| compound | symmetry | case | theory | remark | result |
|---|---|---|---|---|---|
| SiGe | P6₃/mmc | - | r²SCAN | - | mean Fermi speed 12.10 10⁵ m/s; total energy with respect to the P21 structure 456.9 meV/atom |
| LiIn₃ | Pm3̄m | - | r²SCAN | doubtful | mean Fermi speed 12.55 10⁵ m/s |
| 4H-gold | P6₃/mmc | +0.75% [0001] uniaxial strain | GGA-PBEsol | - | mean Fermi speed 12.94 10⁵ m/s; strain energy per atom 0.102 meV/atom; stress along the uniaxial loading direction (positive for tension) 0.716 GPa |
| GaSb (gallium antimonide) | P4/mmm | - | r²SCAN | doubtful | mean Fermi speed 11.40 10⁵ m/s |